| Compound | Case | Theory | Remark | Arrhenius activation energy of the surface reaction starting from the adsorbed state at 250 °C [eV] | log k (base 10, k in s⁻¹) for the surface reaction from the adsorbed state at 250 °C |
|---|---|---|---|---|---|
| a-HfO<sub>2</sub> with an OH site density of 6.7 sites/nm² | reaction MoOCl4 → MoOCl3* + Cl*, lateral cell area 1.19 nm², under 10 Pa of gas | transition-state theory on rev-vdW-DF2//r2SCAN+rVV10 | this method missed its lab check on sticking probabilities; a lower path may exist; a proton moves first, over the path's highest saddle; includes a rearrangement of the surface; one patch of a glass that a learned potential made; other bonds change too | 0.35 | 8.7 |